Calculated properties

BaSr2Ti3O9 (space group P3m1)
functional: rigid-ion Morse (force field)
remark: doubtful
volume: 12.3 Å³ per atom

Ta2Nb4C3 (space group Cm), point defect Hf_Ta (site 2 of 2), site fraction 1/6
functional: LDA
ΔE_sub: 0.01 eV

MoGeSi (space group Pmn2_1)
functional: MACE-MPA-0 (machine-learned potential)
E_f: -0.27 eV per atom

ordered Hf0.75Ti0.25S2 (space group P2/m), neutral point defect V_S (site 1 of 3), supercell size: 24 atoms
functional: rev-vdW-DF2
total magnetization of the cell: 0.009 μB
largest single-site spin moment (m_max): 0.002 μB